DFT results

Compound; Symmetry; System; Theory; Remark; Result
GaN(0001) with 0.75 ML OH + 0.25 ML H₂O on the surface Ga atoms; -; reaction OH* + aniline → NHPh* + H2O, in-plane cell area 1.05 nm²; optB88-vdW//r²SCAN+rVV10; "not checked against measurements; other bonds change too; the polar slab has an unscreened field; the slab has a lower form"; "reaction energy (from the separated reactants to the adsorbed products) -0.30 eV; reaction energy (from the separated reactants to the separated products) 0.44 eV; desorption energy of the gaseous product 0.74 eV"
CH₃N(C)CH₂CN(CH)CH₃(a) → CH₃N(C)CH₂C(a) + CH₃NCH(a) on the nickel (111) surface; -; -; r²SCAN+rVV10//rev-vdW-DF2; not checked against measurements; reaction energy (each species adsorbed separately) -0.68 eV
adsorbate-free TiN(100) paired with non-crystalline SiO₂ bearing 4.1 OH per square nanometre; -; "initial uptake of RuO4 after the inhibitor ethanol (100 Pa; a layer with a one-molecule gap in each cell wherever it stays), precursor gas at 10 Pa"; transition-state theory on r²SCAN+rVV10 (no better than guessing on published processes); "this method missed its lab check on sticking probabilities; first steps on ideal surfaces, not a film's selectivity; one patch of a glass that a learned potential made; the limits are for a further step that takes 1 s or no time; the slab has a lower form; this approach missed its lab check on selectivity; uptake on TiN(100) is rough"; "lower limit of log10 of the uptake rate on TiN(100) over that on SiO2 (150 °C) 11.3; lower limit of log10 of the uptake rate on TiN(100) over that on SiO2 (250 °C) 10.0; lower limit of log10 of the uptake rate on TiN(100) over that on SiO2 (350 °C) 9.1; upper limit of log10 of the uptake rate on TiN(100) over that on SiO2 (150 °C) 23.4; upper limit of log10 of the uptake rate on TiN(100) over that on SiO2 (250 °C) 22.0; upper limit of log10 of the uptake rate on TiN(100) over that on SiO2 (350 °C) 21.1"
CH₂CHCHCH₂(ads) → CH₂CHCCH₂(ads) + H(ads) on the Ir(211) surface; -; -; optB88-vdW//rev-vdW-DF2; the same calculation in rev-vdW-DF2 missed its lab check; "activation barrier from the adsorbed reactant 0.93 eV; energy of the transition state relative to the gas-phase reactant -2.33 eV"
β-Si3N4(0001) with 6.0 NH2 and 6.0 NH per nm²; -; reaction N-H* + AlMe3 → N-AlMe2* + CH4 (first ligand exchange), 1.50 nm² cell; transition-state theory on ωB97M-V//r²SCAN+rVV10 with a CCSD(T) cluster correction; r2SCAN+rVV10 missed its lab check on barriers; "log10 of the rate of crossing the barrier in s⁻¹ (from the gas at 1 Torr, per free site, 300 °C) 0.3; log10 of the rate of crossing the barrier in s⁻¹ (from the gas at 1 Torr, per free site, 400 °C) 0.1; log10 of the rate constant of crossing the barrier in s⁻¹ (from the adsorbed state, 100 °C) -4.6; log10 of the rate constant of crossing the barrier in s⁻¹ (from the adsorbed state, 200 °C) -0.9; log10 of the rate constant of crossing the barrier in s⁻¹ (from the adsorbed state, 300 °C) 1.5; log10 of the rate constant of crossing the barrier in s⁻¹ (from the adsorbed state, 400 °C) 3.1"
F-modified α-Al₂O₃(0001) with 15.3 nm⁻² bridge-bonded F, after 2:1 F-for-O substitution of 2.2 O nm⁻²; -; removal of one surface atom as AlF3(g), 1.37 nm² slab cell; r²SCAN+rVV10; "not checked against measurements; a rebuilt layer, which a real surface needn't reach; an upper bound"; removal energy (at the easiest site found, with any ligands taken from the surface) 3.46 eV
AlN(0001) with 0.75 ML NH₂ + 0.25 ML NH₃ on the surface Al atoms; -; butanethiol adsorbed, 1.00 nm² surface unit cell, gas-phase pressure of 10 Pa; transition-state theory on rev-vdW-DF2//r²SCAN+rVV10; "not checked against measurements; the polar slab has an unscreened field"; log10 of the equilibrium fractional coverage by the intact molecule, ignoring reactions (250 °C) -9.1
the gas-phase dissociative ionization e⁻ + Al(OiPr) → Al⁺ + OiPr + 2 e⁻; -; -; ωB97M-V//ωB97X-D3(BJ); not checked against measurements; thermochemical threshold energy at 0 K 10.80 eV
InGaZnO₄ in a low-density amorphous state at 5.24 g/cm³; -; O atom (bonded to 1 In and 2 Ga at 1.84 to 2.13 Å), quenched sample no. 3, free of defects; HSE06 on r²SCAN geometries; "such values missed their lab check; a learned potential made the glass"; quadrupole coupling C_Q of ¹⁷O 4.91 MHz
the gas-phase dissociative electron attachment e⁻ + GeHF3 → GeHF2⁻ + F; -; -; r²SCAN-D4//ωB97X-D3(BJ); not checked against measurements; thermochemical threshold energy at 0 K 2.86 eV
initially bare TiN(100), then modified (N replaced by 3 Cl: 2.8 per nm²); -; recoil ejection of Cl from the surface, 0.71 nm² slab at 0 K, outermost Cl launched along the outward normal, 2 bonds to substrate Ti; r²SCAN+rVV10 on r²SCAN geometries; not checked against measurements; frozen-atom removal energy (to take neutral Cl far away with every atom frozen) 5.11 eV
gas-phase dissociative ionization e⁻ + BBr3(py) → BBr3⁺ + pyridine + 2 e⁻; -; py: pyridine; ωB97M-V//ωB97X-D3(BJ); not checked against measurements; thermochemical threshold energy at 0 K 11.62 eV
NiAl; #221; (301)-oriented surface, unreconstructed vicinal with (100) terraces ending in Al, next-to-lowest-energy edge termination in PBEsol with chemical potentials halfway between their limits, least coordinated site 6-coordinate Al, 0.5 extra Al per repeat compared with bulk and terraces; RPBE on rescaled PBEsol geometries; "not checked against measurements; may include a rearrangement that the flat terrace's cell can't make"; surface energy (chemical potentials midway between the pure elements' limits) 2.1 J/m²
OH-terminated α-cristobalite SiO₂(101) bearing 4.9 single Si–OH groups per square nanometer; -; "C atom (in C4H10AlO4; bonded to H, O and 2 C) of the adsorbed product of the step O-AlMe(OiPr)* + O3 → O-Al(OiPr)(OOOMe)* (earlier: AlMe2(OiPr) monomer binds at O-H and loses Me as CH4), adsorbed at an areal density of 0.61/nm²"; PBEsol ΔSCF on r²SCAN+rVV10 geometries; "its lab check passed, but had no case like this; the product may have lower forms"; core-level C 1s binding energy (from the vacuum level of the adsorbate-free surface, calibrated to one measured line) 291.97 eV
Re2Al; I4/mmm; Re vacancy; r²SCAN + defect scattering theory; not checked against measurements; "residual resistivity in the dilute limit (averaged over directions) 28.4 μΩ cm per at.%; residual resistivity in the dilute limit (along a) 24.3 μΩ cm per at.%; residual resistivity in the dilute limit (along c) 36.7 μΩ cm per at.%"
dissociative attachment process e + GaFBr₂ → F + GaBr₂⁻ in the gas phase; -; -; ωB97M-V//ωB97X-D3(BJ); not checked against measurements; thermochemical threshold energy at 0 K 1.92 eV
amorphous In-Ga-Zn oxide (In:Ga:Zn = 1:1:4); -; "O atom (neighbours Zn at 1.92 Å (which has 4 O), Zn at 2.00 Å (4 O), Zn at 2.01 Å (4 O), Zn at 2.05 Å (4 O); 2.42 Å from the defect) at an O vacancy (charge +2; the missing O was bonded to 1 Ga and 3 Zn; nearest metals Zn at 2.2 Å, Zn at 2.4 Å, Ga at 2.4 Å, Zn at 2.6 Å and Ga at 3.1 Å)"; HSE06 on r²SCAN geometries; "such values missed their lab check; a learned potential made the glass"; "quadrupole coupling C_Q of ¹⁷O -1.47 MHz; field-gradient asymmetry η 0.43"
the reaction MoCl4(g) + CH3OH(g) → Mo(s) + CO(g) + 4 HCl(g); -; -; ωB97M-V with measured sublimation enthalpies; this method missed its lab check; reaction enthalpy at 298 K 0.45 eV
a Si dangling bond (backed by three O) near the interface of SiO2 on Si0.75Ge0.25(001) strained to Si; -; 3.6 Å into the amorphous SiO2 from interface 2, total charge 0, reaction: Si-H + HCl → Si-Cl + H2; HISS; "one path at one site in one model; not checked against measurements"; "forward barrier 1.85 eV; reverse barrier 2.25 eV; reaction energy (final less initial state) -0.40 eV"
amorphous HfOF₂; -; reaction Hf(CH3)* + 3 F* → Hf vacancy + HfF3(CH3)(g) at a top Hf atom (originally bonded to 6 F), 1.39 nm² slab cell; HSE06-D3(BJ)//r²SCAN+rVV10; "not checked against measurements; one site of one small amorphous model"; desorption energy of the etch product 2.44 eV
polar orthorhombic (Pca21) Hf₀.₅Zr₀.₅O₂ with Ga on 6.25% of the cation sites and compensating vacancies on 1.56% of the O sites; -; (001) film, 0% biaxial strain, Hf₁₅Zr₁₅Ga₂O₆₃ SQS cell, single domain, axis 1 = long axis, axis 3 ∥ P (fluorite reference); DFT (PBEsol); not checked against measurements; "piezoelectric constant e33 -1.17 C/m²; piezoelectric constant e31 -1.38 C/m²; piezoelectric constant e32 -1.52 C/m²; piezoelectric constant e15 -0.23 C/m²; piezoelectric constant e24 0.91 C/m²"
clean W(110); -; "reaction Hf(NMe2)4 → C8H23HfN4* + H* (by C-H scission; Hf(NMe2)4 = tetrakis(dimethylamido)hafnium) at a full inhibitor layer of butyl(dimethylamino)dimethylsilane (bound by SiMe2(nBu)(NMe2) → SiC8H20N* + ½ H2; 2.0 per nm²), in-plane cell area 1.48 nm²"; optB88-vdW//r²SCAN+rVV10; "not checked against measurements; the inhibitors move aside, over an unknown barrier"; reaction energy (from the separated reactants to the adsorbed products) -0.14 eV
hcp Re (112̄6)[11̄00] symmetric tilt boundary; -; -; PBEsol + SOC + Landauer transport; the same calculation in r2SCAN missed its lab check; "specific resistance 1.20 fΩ m²; mean electron reflection probability 54.8 %; Landauer conductance per area 0.4576 ×10¹⁵ S/m²"
gas-phase dissociative electron attachment e⁻ + PCl2(OtBu) → PCl(OtBu)⁻ + Cl; -; -; ωB97M-V//ωB97X-D3(BJ); not checked against measurements; thermochemical threshold energy at 0 K 2.42 eV